1. Zn2STe in P-4m2, -2% biaxial strain in the (001) plane: GW (G0W0 from PBE) theoretical E_gap 1.52 eV [measured: unstrained ZnS0.5Te0.5 (alloy): band gap 2.36 eV]
2. Li-Mg-Pb compound Li₂MgPb in Fm3̄m, on the lattice of Li2CdPb: PBE theoretical E_gap 0.00 eV
3. L12 Rh₃V, +0.8% uniaxial strain along [001]: PBEsol theoretical E_gap 0.00 eV
4. Co-Cu compound CoCu₃ in Pmmm: PBEsol theoretical E_gap 0.00 eV